DFT results

compound; space group; case; theory; remark; result
3C-SiC; F-43m; (110) surface, 13.9 Å film, hydrogen-capped; TPSS; -; VBM depth below vacuum 5.10 eV
AlGaF6; P4/mmm; -; DFT-PBEsol; -; "volumetric mass density 3.375 g/cm^3; average nearest-neighbour interatomic distance 1.832 Å; mean interatomic distance between aluminum and its 6 nearest neighbouring atoms 1.829 Å; mean interatomic distance between gallium and its 6 nearest neighbouring atoms 1.899 Å"
zinc-blende indium phosphide; -; lead incorporated on the indium sublattice, 1 in 27; DFT-PBEsol; doubtful; "net spin magnetisation per cell 0.493 μ_B; maximum atom-resolved spin moment 0.045 μ_B"
Na2AgAl3O6; C2/m; -; DFT-PBEsol; -; average electron effective mass 0.37 m_e
Zr2Sn2S7Se; Cm; chlorine incorporated on the sulfur sublattice (site 5 of 5), 1 in 14; DFT-PBE; -; "lattice parameter a 13.06 Å; unit-cell parameter b 7.663 Å; cell length c 7.399 Å; average distance from the dopant site to its 3 nearest neighbors 2.830 Å; relative change in volume per atom 1.647 %"
C11b tungsten disilicide; -; neutral tungsten vacancy, 27-atom cell, W-rich; PET-OMAD-S (machine-learned potential); -; ΔE_f 3.42 eV
tantalum diselenide; P63/mmc; bismuth incorporated on the tantalum sublattice, 1 in 8; DFT (LDA); -; ΔE_sub 3.61 eV
vanadium dioxide; Pnma; (0 0 1) slab, 16.8 Å film; WC; doubtful: it includes the strain energy of another functional's geometry; surface energy γ 1.08 J/m^2